Simulation summary

freestanding ZrO2 membrane with (-111) faces and 6 cation layers, derived from the monoclinic P21/c polymorph, 2×1 cell, bare, doped with 2 La for Zr and 1 O vacancy per 89 Å² cell, dopants in the second cation layer; r2SCAN+rVV10 (remark: this method missed its lab check); segregation energy from the film's middle (negative if favorable): -0.157 eV per La